HSE06 gives C₁₁H₁₆Ag₄I₄N₄ (P2/c, No. 13) a computed single-layer band gap of 3.34 eV.
r2SCAN gives the neutral O vacancy (V_O) in Ca₂HfO₄ (calcium hafnium oxide) (Pbam, No. 55) (site 4g at 0.23 0.04 0, O-rich) a defect formation energy of 7.03 eV.
r²SCAN+U gives the (110) surface plane of ScZrMoO₆ (scandium zirconium molybdenum oxide) (P4₂nm, No. 102) (terminated by O over 2 O) an outward shift δz of outer O atoms with respect to mid-slab of -0.18 Å.
r²SCAN with HSE06 band edges predicts that a S interstitial (Sᵢ) in CuBS₂ (I4̄2d, No. 122) (in the growth that favours it most) has a formation energy with the Fermi level at midgap of 3.98 eV.